When Ca3Bi2 intermetallic (space group P-3m1, No. 164) is calculated with r2SCAN+rVV10, the one-dimensional rms displacement of Ca atoms at 0 K is 0.058 Å and the one-dimensional rms displacement of Bi atoms at 0 K is 0.039 Å.

We ran r²SCAN on the calcium lanthanum aluminum oxide CaLaAl3O7 (space group Cmm2, No. 35) and found that its one-dimensional rms displacement of Ca atoms at 0 K is 0.053 Å, its one-dimensional rms displacement of La atoms at 0 K is 0.034 Å, its one-dimensional rms displacement of Al atoms at 0 K is 0.044 Å and its one-dimensional rms displacement of O atoms at 0 K is 0.059 Å.

We ran r²SCAN on Ca3ZrSi2O9 (space group P21/c) and found that its one-dimensional rms displacement of Ca atoms at 0 K is 0.048 Å, its one-dimensional rms displacement of Zr atoms at 0 K is 0.034 Å, its one-dimensional rms displacement of Si atoms at 0 K is 0.041 Å and its one-dimensional rms displacement of O atoms at 0 K is 0.059 Å.

When the calcium tantalum oxide Ca3Ta2O8 (space group C2/c, No. 15) is calculated with r²SCAN, the one-dimensional rms displacement of Ca atoms at 0 K is 0.048 Å, the one-dimensional rms displacement of Ta atoms at 0 K is 0.029 Å and the one-dimensional rms displacement of O atoms at 0 K is 0.059 Å.

When the strontium calcium zinc nitride SrCaZnN2 (space group I4mm, No. 107) is calculated with r²SCAN, the one-dimensional rms displacement of Sr atoms at 0 K is 0.039 Å, the one-dimensional rms displacement of Ca atoms at 0 K is 0.051 Å, the one-dimensional rms displacement of Zn atoms at 0 K is 0.044 Å and the one-dimensional rms displacement of N atoms at 0 K is 0.063 Å.

We ran r²SCAN on the ruthenium niobium oxide RuNbO4 (space group I41md, No. 109) and found that its one-dimensional rms displacement of Ru atoms at 0 K is 0.029 Å, its one-dimensional rms displacement of Nb atoms at 0 K is 0.034 Å and its one-dimensional rms displacement of O atoms at 0 K is 0.053 Å.

We ran r2SCAN+rVV10 on YInTeSe (space group R3m, No. 160) and found that its one-dimensional rms displacement of Y atoms at 0 K is 0.043 Å, its one-dimensional rms displacement of In atoms at 0 K is 0.055 Å, its one-dimensional rms displacement of Te atoms at 0 K is 0.041 Å and its one-dimensional rms displacement of Se atoms at 0 K is 0.046 Å.

When Y2CuGe4O12 (space group P-1, No. 2) is calculated with r²SCAN, the one-dimensional rms displacement of Y atoms at 0 K is 0.036 Å, the one-dimensional rms displacement of Cu atoms at 0 K is 0.043 Å, the one-dimensional rms displacement of Ge atoms at 0 K is 0.036 Å and the one-dimensional rms displacement of O atoms at 0 K is 0.060 Å.

We ran r²SCAN on KSrVO4 (space group P212121) and found that its one-dimensional rms displacement of K atoms at 0 K is 0.059 Å, its one-dimensional rms displacement of Sr atoms at 0 K is 0.041 Å, its one-dimensional rms displacement of V atoms at 0 K is 0.039 Å and its one-dimensional rms displacement of O atoms at 0 K is 0.066 Å.

We ran r²SCAN on ordered CoGa0.2Al0.8 (space group P4/mmm, No. 123) and found that its one-dimensional rms displacement of Co atoms at 0 K is 0.037 Å, its one-dimensional rms displacement of Ga atoms at 0 K is 0.037 Å and its one-dimensional rms displacement of Al atoms at 0 K is 0.045 Å.

When Mg2HgS3 (space group Fdd2) is calculated with r²SCAN, the one-dimensional rms displacement of Mg atoms at 0 K is 0.060 Å, the one-dimensional rms displacement of Hg atoms at 0 K is 0.045 Å and the one-dimensional rms displacement of S atoms at 0 K is 0.054 Å.

We ran r²SCAN on RbSF5 (space group Pnma, No. 62) and found that its one-dimensional rms displacement of Rb atoms at 0 K is 0.059 Å, its one-dimensional rms displacement of S atoms at 0 K is 0.056 Å and its one-dimensional rms displacement of F atoms at 0 K is 0.080 Å.

When Ba2MgSb2 (space group Ibam) is calculated with r2SCAN+rVV10, the one-dimensional rms displacement of Ba atoms at 0 K is 0.044 Å, the one-dimensional rms displacement of Mg atoms at 0 K is 0.060 Å and the one-dimensional rms displacement of Sb atoms at 0 K is 0.043 Å.

We ran r²SCAN on Ca3SeS2 (space group P-3m1) and found that its one-dimensional rms displacement of Ca atoms at 0 K is 0.051 Å, its one-dimensional rms displacement of Se atoms at 0 K is 0.042 Å and its one-dimensional rms displacement of S atoms at 0 K is 0.052 Å.

When HoCoSi2 (space group Cmcm) is calculated with r²SCAN, the one-dimensional rms displacement of Ho atoms at 0 K is 0.032 Å, the one-dimensional rms displacement of Co atoms at 0 K is 0.041 Å and the one-dimensional rms displacement of Si atoms at 0 K is 0.049 Å.

We ran r2SCAN+rVV10 on C14H12Co3N2O12 (space group P-1) and found that its one-dimensional rms displacement of N atoms at 0 K is 0.058 Å, its one-dimensional rms displacement of H atoms at 0 K is 0.135 Å, its one-dimensional rms displacement of Co atoms at 0 K is 0.044 Å, its one-dimensional rms displacement of C atoms at 0 K is 0.057 Å and its one-dimensional rms displacement of O atoms at 0 K is 0.065 Å.